{"formula": "SnPdPr", "sg": "Pnma, #62", "xc": "r²SCAN", "shear modulus G [GPa]": 36, "Young's modulus [GPa]": 95.5}
{"formula": "Ni3Cs2S4", "sg": "Fmmm, #69", "xc": "r²SCAN", "bulk modulus B0 [GPa]": 25}